Simulation summary

Q: What does SevenNet-0 (machine-learned potential) give for BaPbHfSnO6 (I-4) (remark: doubtful: the cell and its end members may not have kept one structure)?
A: The energy of mixing ΔE_mix (reference states: BaPbHf₂O₆ and BaPbSn₂O₆, both in space group I4̄2m) is -14.17 meV per atom.